First-principles data

We ran HSE06 ΔSCF on an O atom (bonded to 1 Ga at 1.79 Å and 2 Zn at 1.93 to 1.94 Å; 2.5 Å from the defect's centre; 0.5 Å into the amorphous InGa3Zn2O8 from the interface) at an O vacancy with added 2 F (charge 0; 2.4 Å into the amorphous InGa3Zn2O8 from the interface) in a stack of amorphous HfO2 on amorphous InGa3Zn2O8 (remark: atoms' shifts narrowly missed their lab check; one small model of the interface) and found that its core-level O 1s binding-energy shift (relative to the mean line inside the amorphous InGa3Zn2O8 without the defect) is -0.60 eV.
We ran PBEsol ΔSCF on r2SCAN geometries on the (Ca_Al + Ga_Al) complex in alpha-Al2O3 (charge -1, atom: O with 2 Al at 1.80 to 1.90 Å, 1 Ga at 1.88 Å and 1 Ca at 2.28 Å, 1.9 Å from the defect) (remark: such values missed their lab check) and found that its core-level O 1s binding-energy shift (relative to the perfect crystal) is -0.89 eV.
We ran r2SCAN ΔSCF on an O atom (neighbours Ga at 1.83 Å (which has 4 O), Ga at 1.93 Å (5 O), In at 2.30 Å (5 O), In at 2.58 Å (7 O)) in amorphous In-Ga-Zn oxide (In:Ga:Zn = 2:1:2) (defect-free, quenched sample 5) (remark: not checked against measurements; a learned potential made the glass) and found that its core-level O 1s binding-energy shift (relative to its element's mean in the defect-free film) is 0.37 eV.
We ran HSE06 ΔSCF on r2SCAN geometries on an O atom (neighbours Ga at 1.81 Å (which has 4 O), Zn at 1.96 Å (4 O), Zn at 2.13 Å (6 O)) in a-Ga-Zn-O (cation ratio Ga:Zn = 5:1) (defect-free, quenched sample 5) (remark: not checked against measurements; a learned potential made the glass) and found that its core-level O 1s binding-energy shift (relative to its element's mean in the defect-free film) is -0.66 eV.
When an O atom (neighbours Ga at 1.84 Å (which has 4 O), In at 2.18 Å (6 O), In at 2.20 Å (5 O); 2.19 Å from the defect) at an O vacancy (charge +2; the missing O was bonded to 2 In and 1 Ga; nearest metals In at 2.0 Å, In at 2.1 Å, Ga at 2.4 Å, In at 2.9 Å and Ga at 3.4 Å) in a-In-Ga-O (cation ratio In:Ga = 2:1) is calculated with r2SCAN ΔSCF (remark: not checked against measurements; a learned potential made the glass; includes a lasting rearrangement of the glass; without the cell's charged background, about 0.2 eV higher per unit of positive charge), the core-level O 1s binding-energy shift (relative to its element's mean in the defect-free film) is 0.22 eV.
When an O atom (bonded to 1 H at 0.96 Å and 2 Hf at 2.00 to 2.33 Å; bonded to the added H; 2.9 Å into the amorphous HfO2 from the SiO2/HfO2 interface nearest the channel's lower face) at interstitial H (charge +1; 2.4 Å into the amorphous HfO2 from the SiO2/HfO2 interface nearest the channel's lower face) in a stack of HfO2/SiO2 gate stack on Si(110) is calculated with HSE06 ΔSCF (remark: atoms' shifts narrowly missed their lab check; one small model of the interface), the core-level O 1s binding-energy shift (relative to the same atom without the defect) is 2.51 eV.
When an O atom (bonded to 4 Hf at 2.05 to 2.64 Å; 3.0 Å from the defect's centre; 5.6 Å into the amorphous HfO2 from the other interface) at an O vacancy with added F (charge +1; 5.5 Å into the amorphous HfO2 from the interface) in a stack of a-HfO2/a-In2O3 stack is calculated with HSE06 ΔSCF (remark: atoms' shifts narrowly missed their lab check; one small model of the interface), the core-level O 1s binding-energy shift (relative to the same atom without the defect) is 0.23 eV.
We ran LAK ΔSCF on r2SCAN geometries on an O atom (of a hydroxyl; neighbours Ga at 2.10 Å (which has 5 O), In at 2.18 Å (5 O), In at 2.32 Å (6 O); H at 0.976 Å; 0.98 Å from the defect) at interstitial H (charge -1; as a hydroxyl; nearest metals Ga at 2.5 Å, Ga at 2.6 Å, In at 2.6 Å, Ga at 2.8 Å and In at 2.8 Å) in amorphous In-Ga oxide (In:Ga = 1:2) (remark: a learned potential made the glass; metals trap two of the electrons, and in HSE06 such forms are almost never as stable as charge +1; includes a lasting rearrangement of the glass; without the cell's charged background, about 0.2 eV higher per unit of positive charge) and found that its core-level O 1s binding-energy shift (relative to its element's mean in the defect-free film) is 1.66 eV.
When an O atom (of a hydroxyl; neighbours In at 2.21 Å (which has 6 O), In at 2.25 Å (6 O), In at 2.30 Å (6 O); H at 1.018 Å; 1.02 Å from the defect) at interstitial H (charge +1; as a hydroxyl; nearest metals In at 2.5 Å, In at 2.6 Å, In at 2.6 Å, In at 2.7 Å and Ga at 2.8 Å) in amorphous In-Ga-Zn oxide (In:Ga:Zn = 4:1:1) is calculated with HSE06 ΔSCF on r2SCAN geometries (remark: a learned potential made the glass; without the cell's charged background, about 0.2 eV higher per unit of positive charge), the core-level O 1s binding-energy shift (relative to its element's mean in the defect-free film) is 1.55 eV.
We ran HSE06 ΔSCF on r2SCAN geometries on the (Al_Y + V_O) complex in cubic Y2O3 [Ia-3] (charge +2, on the Y site with 6 O at 2.25 to 2.33 Å, atom: O with 1 Al at 1.85 Å and 3 Y at 2.30 to 2.62 Å, 1.9 Å from the defect) (remark: such values missed their lab check) and found that its core-level O 1s binding-energy shift (relative to the perfect crystal) is 1.15 eV.
We ran HSE06 ΔSCF on an O atom (bonded to 1 Si at 1.60 Å and 1 Hf at 1.97 Å with an angle of 136°; 2.5 Å from the defect's centre; 0.8 Å into the amorphous SiO2 from the interface) at interstitial H (charge -1; 1.5 Å into the amorphous SiO2 from the interface) in a stack of monoclinic HfO2(001) on amorphous SiO2 (remark: atoms' shifts narrowly missed their lab check; one small model of the interface; atoms move off their sites; includes this model's interface dipole) and found that its core-level O 1s binding-energy shift (relative to the mean line inside the monoclinic HfO2 without the defect) is -0.56 eV.
We ran HSE06 ΔSCF on r2SCAN geometries on a random atom in amorphous mixed oxide of indium, gallium and zinc in the atomic proportions 2:3:1 (defect-free) (remark: not checked against measurements; a learned potential made the glass) and found that its core-level O 1s binding-energy shift (relative to its element's mean in the defect-free film, mean over the 4 sites where it's bonded to 3 Ga) is 0.67 eV, its core-level O 1s binding-energy shift (relative to its element's mean in the defect-free film, mean over the 9 sites where it's bonded to 2 In and 1 Ga) is -0.26 eV, its core-level O 1s binding-energy shift (relative to its element's mean in the defect-free film, mean over the 3 sites where it's bonded to 2 In and 2 Ga) is 0.53 eV, its core-level O 1s binding-energy shift (relative to its element's mean in the defect-free film, mean over the 6 sites where it's bonded to 2 In, 1 Ga and 1 Zn) is -0.37 eV, its core-level O 1s binding-energy shift (relative to its element's mean in the defect-free film, mean over the 13 sites where it's bonded to 1 In and 2 Ga) is 0.01 eV and its core-level O 1s binding-energy shift (relative to its element's mean in the defect-free film, mean over the 4 sites where it's bonded to 1 In, 2 Ga and 1 Zn) is 0.32 eV.
When the (Al_Ge + V_O) complex in hexagonal GeO2 (charge +1, atom: O with 3 Ge at 1.85 to 2.01 Å, 2.0 Å from the defect) is calculated with r2SCAN ΔSCF (remark: such values missed their lab check), the core-level O 1s binding-energy shift (relative to the perfect crystal) is 1.65 eV, the initial-state part of the O 1s shift (relative to the perfect crystal) is 2.01 eV and the final-state (screening) part of the O 1s shift (relative to the perfect crystal) is -0.36 eV.
When an O atom (in C3HCoNO4; bonded to C; accepting an H bond from O; one of 3 alike) of reacted Co(CO)3(NO) (turned into C3HCoNO4 (with H from the slab, on Si)) on (2×1)-reconstructed Si(100) surface with one Si–OH and one Si–H per dimer, all Si–OH on the same side of the row (coverage 0.85 per nm²) is calculated with HSE06 ΔSCF on r2SCAN+rVV10 geometries (remark: not checked against measurements; the surface is metastable, as it has a lower form; other products may be lower), the core-level O 1s binding-energy shift (relative to O bonded to C in gaseous Co(CO)3(NO)) is -2.64 eV.
We ran HSE06 ΔSCF on r2SCAN geometries on Ti on Zr's site next to interstitial F in monoclinic ZrO2 [P21/c] (charge -1, atom: O with 3 Zr at 2.10 to 2.20 Å and 1 Ti at 2.56 Å, 2.6 Å from the defect) (remark: such values missed their lab check) and found that its core-level O 1s binding-energy shift (relative to the same site in the perfect crystal) is -0.52 eV and its core-level O 1s binding-energy shift (relative to the mean over O's sites in the perfect crystal) is -0.27 eV.
When an O atom (neighbours In at 2.12 Å (which has 5 O), In at 2.14 Å (6 O), In at 2.22 Å (5 O), In at 2.28 Å (6 O)) in non-crystalline In2O3 (defect-free, quenched sample 7) is calculated with HSE06 ΔSCF on r2SCAN geometries (remark: not checked against measurements; a learned potential made the glass), the core-level O 1s binding-energy shift (relative to its element's mean in the defect-free film) is 0.52 eV.
We ran r2SCAN ΔSCF on HSE06 geometries on an O atom (bonded to 2 Si at 1.65 to 1.66 Å with an angle of 137°; 2.9 Å from the defect's centre; 0.4 Å into the Si from the interface) at a Si vacancy (charge +1; spin moment 1 μB; 2.1 Å into the Si from the interface) in a stack of 1.5% biaxially compressed SiO2/Si(001) (remark: atoms' shifts narrowly missed their lab check; one small model of the interface; the mean of any spin-split line; includes this model's interface dipole) and found that its core-level O 1s binding-energy shift (relative to the mean line inside the amorphous SiO2 without the defect) is -1.21 eV.
When an O atom (bonded to 1 H at 0.99 Å and 2 Ge at 1.88 to 1.90 Å; bonded to the added H; 4.8 Å into the amorphous GeO2 from the interface) at interstitial H (charge +1; 3.8 Å into the amorphous GeO2 from the interface) in a stack of GeO2/Ge(001) is calculated with HSE06 ΔSCF (remark: atoms' shifts narrowly missed their lab check; one small model of the interface), the core-level O 1s binding-energy shift (relative to the mean line inside the amorphous GeO2 without the defect) is 2.84 eV.
We ran HSE06 ΔSCF on an O atom (bonded to 1 H at 0.96 Å and 3 Zr at 2.24 to 2.50 Å; bonded to the added H; 1.8 Å into the amorphous ZrO2 from the interface) at interstitial H (charge +1; 0.9 Å into the amorphous ZrO2 from the interface) in a stack of a-ZrO2/a-SiO2 stack (remark: atoms' shifts narrowly missed their lab check; one small model of the interface; includes a wider rearrangement of the stack) and found that its core-level O 1s binding-energy shift (relative to the same atom without the defect) is 1.99 eV.
We ran LAK ΔSCF on r2SCAN geometries on an O atom (neighbours Ga at 1.82 Å (which has 4 O), Zn at 1.99 Å (4 O), Zn at 2.04 Å (5 O), Zn at 2.23 Å (5 O)) in amorphous mixed oxide of indium, gallium and zinc in the atomic proportions 2:1:3 (defect-free, quenched sample 5) (remark: not checked against measurements; a learned potential made the glass) and found that its core-level O 1s binding-energy shift (relative to its element's mean in the defect-free film) is 0.28 eV.
When an O atom (neighbours Ga at 1.90 Å (which has 4 O), Ga at 1.97 Å (3 O), In at 2.12 Å (6 O); 2.34 Å from the defect) at an O vacancy with one H 2.9 Å away (charge -1; as H on metal; the missing O was bonded to 4 Ga; the metals nearest to the vacant site are Ga at 1.4 Å, Ga at 1.5 Å, Ga at 2.4 Å, Ga at 3.5 Å and Ga at 3.8 Å) in a-In-Ga-O (cation ratio In:Ga = 1:5) is calculated with r2SCAN ΔSCF (remark: not checked against measurements; a learned potential made the glass; metals trap two of the electrons, and in HSE06 such forms are almost never as stable as charge +1; without the cell's charged background, about 0.2 eV higher per unit of positive charge), the core-level O 1s binding-energy shift (relative to its element's mean in the defect-free film) is -0.93 eV.
When an O atom (neighbours Ga at 1.83 Å (which has 4 O), Ga at 1.85 Å (4 O), Ga at 1.85 Å (4 O)) in non-crystalline Ga2O3 (defect-free, quenched sample 8) is calculated with HSE06 ΔSCF on r2SCAN geometries (remark: not checked against measurements; a learned potential made the glass), the core-level O 1s binding-energy shift (relative to its element's mean in the defect-free film) is 0.66 eV.
We ran PBEsol ΔSCF on r2SCAN+rVV10 geometries on an O atom (in Br2HOSn; bonded to H and Sn, and to Ga of the surface) of the adsorbed product of the step O-SnBr3* + H2O → O-SnBr2(OH)* + HBr (earlier: SnBr4 binds at O-H and loses Br as HBr) on am-InGaZnO4 with a surface OH concentration of 6.9 per nm² (coverage 0.86 per nm²) (remark: not checked against measurements; one small patch, and a learned potential made the glass; the surface is metastable, as it has a lower form; the product may have lower forms) and found that its core-level O 1s binding-energy shift (relative to O bonded to 2 H in gaseous H2O) is -2.98 eV.
We ran r2SCAN ΔSCF on an O atom (of a hydroxyl; neighbours Ga at 2.03 Å (which has 5 O), Ga at 2.04 Å (5 O), Zn at 2.11 Å (4 O); H at 0.975 Å; 0.97 Å from the defect) at an O vacancy holding two H (charge +2; as one H on metal and a hydroxyl; the missing O was bonded to 2 Ga and 1 Zn; nearest metals Zn at 1.7 Å, Ga at 1.8 Å, Ga at 3.1 Å, Ga at 3.3 Å and Ga at 3.3 Å) in a-Ga-Zn-O (cation ratio Ga:Zn = 2:1) (remark: a learned potential made the glass; includes a lasting rearrangement of the glass; without the cell's charged background, about 0.2 eV higher per unit of positive charge) and found that its core-level O 1s binding-energy shift (relative to its element's mean in the defect-free film) is 2.17 eV.